Calculated properties

[binary-encounter-Bethe (BEB) theory on G0W0 levels//ωB97X-D3(BJ)] gaseous B(NMe2), name: (dimethylamido)boron (remark: not checked against measurements): electron energy at the peak of the ionisation cross section = 72 eV
[binary-encounter-Bethe (BEB) theory on G0W0 levels//ωB97X-D3(BJ)] gaseous SiBr(NMe2)2, name: bromobis(dimethylamido)silicon (remark: not checked against measurements): electron energy at the peak of the ionisation cross section = 68 eV
[binary-encounter-Bethe (BEB) theory on G0W0 levels//ωB97X-D3(BJ)] gaseous Si(NMe2)3(OEt), name: tris(dimethylamino)(ethoxy)silane (remark: not checked against measurements): electron energy at the peak of the ionisation cross section = 74 eV
[binary-encounter-Bethe (BEB) theory on G0W0 levels//ωB97X-D3(BJ)] gaseous Ga(vinyl)2, name: divinylgallium (remark: not checked against measurements): electron energy at the peak of the ionisation cross section = 70 eV
[binary-encounter-Bethe (BEB) theory on G0W0 levels//ωB97X-D3(BJ)] gaseous H2SO4, name: sulfuric acid (remark: not checked against measurements): electron energy at the peak of the ionisation cross section = 98 eV
[binary-encounter-Bethe (BEB) theory on G0W0 levels//ωB97X-D3(BJ)] gaseous CF3CH2CH3, name: 1,1,1-trifluoropropane (remark: not checked against measurements): electron energy at the peak of the ionisation cross section = 99 eV
[binary-encounter-Bethe (BEB) theory on G0W0 levels//ωB97X-D3(BJ)] gaseous AlCl2(NC4H8), name: dichloro(pyrrolidino)aluminium (remark: not checked against measurements): electron energy at the peak of the ionisation cross section = 71 eV
[binary-encounter-Bethe (BEB) theory on G0W0 levels//ωB97X-D3(BJ)] gaseous AsS, name: arsenic monosulfide (remark: not checked against measurements): electron energy at the peak of the ionisation cross section = 54 eV
[binary-encounter-Bethe (BEB) theory on G0W0 levels//ωB97X-D3(BJ)] gaseous BiI, name: bismuth monoiodide (remark: not checked against measurements): electron energy at the peak of the ionisation cross section = 48 eV
[binary-encounter-Bethe (BEB) theory on G0W0 levels//ωB97X-D3(BJ)] gaseous InMe2, name: dimethylindium (remark: not checked against measurements): electron energy at the peak of the ionisation cross section = 69 eV
[binary-encounter-Bethe (BEB) theory on G0W0 levels//ωB97X-D3(BJ)] gaseous GaF2(NH2), name: amidodifluorogallium (remark: not checked against measurements): electron energy at the peak of the ionisation cross section = 104 eV
[binary-encounter-Bethe (BEB) theory on G0W0 levels//ωB97X-D3(BJ)] gaseous MgMe, name: methylmagnesium (remark: not checked against measurements): electron energy at the peak of the ionisation cross section = 51 eV
[binary-encounter-Bethe (BEB) theory on G0W0 levels//ωB97X-D3(BJ)] gaseous B(vinyl)3, name: trivinylborane (remark: not checked against measurements): electron energy at the peak of the ionisation cross section = 70 eV
[binary-encounter-Bethe (BEB) theory on G0W0 levels//ωB97X-D3(BJ)] gaseous GeF2, name: difluorogermylene (remark: not checked against measurements): electron energy at the peak of the ionisation cross section = 96 eV
[binary-encounter-Bethe (BEB) theory on G0W0 levels//ωB97X-D3(BJ)] gaseous BaF, name: barium monofluoride (remark: not checked against measurements; too low, as an outer core shell is left out): electron energy at the peak of the ionisation cross section = 34 eV
[binary-encounter-Bethe (BEB) theory on G0W0 levels//ωB97X-D3(BJ)] gaseous GaMe(NH2)2, name: diamido(methyl)gallium (remark: not checked against measurements): electron energy at the peak of the ionisation cross section = 77 eV
[binary-encounter-Bethe (BEB) theory on Hartree-Fock orbitals with an ωB97M-V threshold] gaseous SbH2(NHtBu), name: (tert-butylamido)dihydridoantimony (remark: not checked against measurements): electron energy at the peak of the ionisation cross section = 70 eV